First-principles data

formula	case	method	remark	out-of-plane electric field E_film (negative if opposed to the polarization P) [MV/cm]
MFM capacitor at V = 0 (film: Pca21 Hf0.5Zr0.5O2 (001), both electrodes: TiN (111) with Ti termination)	8 cation planes thick, ordered alloy, rock-salt TiN strained to fit the film, single domain, polarization counted from cubic fluorite, with Ge in place of all the outermost cations at its top interface, polarized toward the top interface	RPBE on r2SCAN+rVV10 geometries	not checked against measurements; an interface reacted	3.9